{"compound": "Ba2AuO3", "space_group": "Immm", "system": "neutral O vacancy", "method": "r2SCAN+rVV10", "total magnetic moment difference (cell with one vacancy minus perfect cell) [Bohr magnetons]": 0.00}
{"compound": "Cu2P4Zr3", "space_group": "R-3m", "system": "neutral V_Cu", "method": "r²SCAN", "total magnetic moment difference (cell with one vacancy minus perfect cell) [Bohr magnetons]": 0.00}